Computed values

Calculations on BaAg2SiTe2SSe (Cm, #8) with r²SCAN+D3(BJ) (remark: doubtful: it includes the strain energy of another functional's geometry) yield an energy relative to the composition-weighted average of BaAg2SiS3Se and BaAg2SiTe3Se in their Cm forms of 12.15 meV per atom.